{"compound": "InCuY", "space_group": "P-62m", "method": "r²SCAN", "cell volume per atom [Å³ per atom]": 20.9}
{"compound": "YLaS2", "space_group": "P4/mmm", "method": "r²SCAN", "unit-cell edge length a [angstrom]": 4.050, "c-axis lattice parameter [angstrom]": 5.716, "volumetric mass density [g/cm^3]": 5.170, "mean nearest-neighbor separation [angstrom]": 2.858}
{"compound": "Ta2BaF6", "space_group": "P-31m", "method": "r²SCAN+D3(BJ)-ATM", "calculated bandgap [eV]": 0.43}
{"compound": "Cu2MnTiS2Se2", "space_group": "Fmm2", "method": "PBEsol", "remark": "not the ground state", "formation energy per atom [eV atom⁻¹]": -0.59}
{"compound": "HgCd2MgS2Se2", "space_group": "Pm", "method": "PET-OMAD-S (machine-learned potential)", "bulk modulus B [GPa]": 53}
{"compound": "K3F2Br", "space_group": "Immm", "system": "+3% uniaxial strain along [100]", "method": "r²SCAN", "maximum first-shell bond length around bromine [angstrom]": 3.527, "avg. transverse strain εT [%]": -0.802}
{"compound": "CsSrCO3F", "space_group": "P-6m2", "system": "-0.75% biaxial strain in the (11-20) plane", "method": "r²SCAN", "cell volume per atom [Å³ per atom]": 17.4}
{"compound": "GeSe2O6", "space_group": "P21/c", "method": "PBEsol", "remark": "without LO-TO splitting", "top zone-centre optical mode [cm-1]": 812}
{"compound": "AuLiTe", "space_group": "F-43m", "method": "r²SCAN", "cell volume per atom [Å³ per atom]": 22.3}
{"compound": "Al2Au3Ta", "space_group": "P4/mmm", "method": "HSE06", "remark": "doubtful: it includes the strain energy of another functional's geometry", "formation energy per atom [eV atom⁻¹]": -0.22}
{"compound": "BSi2P", "space_group": "I-42d", "system": "-1.2% uniaxial strain along [100]", "method": "r²SCAN50", "calculated bandgap [eV]": 2.84}
{"compound": "RhReZr2", "space_group": "P4/mmm", "method": "MACE-MPA-0 (machine-learned potential)", "lowest zone-centre optic mode frequency (negative when imaginary) [cm-1]": 107.2}
{"compound": "AlBAs2", "space_group": "P-4m2", "system": "-0.8% uniaxial strain along [001]", "method": "MS2", "total energy per atom referenced to zero strain [meV per atom]": 0.595, "σ_uniaxial (tensile > 0) [GPa]": -1.306}
{"compound": "IrLiS2", "space_group": "R-3m", "method": "HSE06", "calculated bandgap [eV]": 2.13}
{"compound": "half-Heusler PtMgSb", "system": "under biaxial strain of +0.5% in the (110) plane", "method": "PBEsol", "cell volume per atom [Å³ per atom]": 20.7}
{"compound": "CdMgTe2", "space_group": "I-42d", "method": "DD-RSH-CAM", "calculated lowest direct band-gap energy E_dir [eV]": 2.780}